Computed values

When HgS (space group P63mc) (under +0.75% of biaxial strain in the (0001) plane) is calculated with PBEsol, the length of lattice vector a is 4.196 angstrom and the length of lattice vector c is 13.51 angstrom.

We ran LDA on CrSn2 (space group P6_422, #181) and found that its near-Fermi-level density of states (DOS, window half-width ≈ 0.2 eV) is 0.890 states/eV per atom, its spin polarization near E_F is 32.36 % and its highest spin moment of any atom is 2.263 μB.

When delta′-dititanium nitride (001) (11.0 Å thick layer) is calculated with r2SCAN (remark: doubtful: it includes the strain energy of another functional's geometry), the surface energy γ is 2.02 J/m².

When Cs3Rb3Cl3IBr2 (space group Cmm2, #35) is calculated with PET-OMAD-S (machine-learned potential), the atomic volume is 35.0 A^3/atom.

We ran revTPSS on yttrium hexaboride (YB6) (space group Pm-3m, #221) (remark: doubtful) and found that its near-Fermi-level density of states (DOS, window half-width ≈ 0.4 eV) is 0.123 states/eV per atom.

When a 2D form of ordered ZrSnS2Te1.5Se0.5 is calculated with PBEsol, the formation enthalpy is -0.73 eV atom⁻¹.

When Tl3SiF7 (space group P4/mbm, #127) is calculated with RPBE (remark: doubtful), the orientationally averaged effective hole mass (harmonic average) is 1.208 m_e.

We ran PET-OMat-S+D3(BJ) (machine-learned potential) on ordered Cd0.5Mg0.25Hg0.25S0.5Te0.5 (space group Cm, #8) and found that its highest zone-center phonon frequency of the computed cell is 298.8 cm^-1 and its excess enthalpy over a mechanical mixture of P3m1 CdHgSTe and P3m1 CdMgSTe is -12.35 meV atom⁻¹.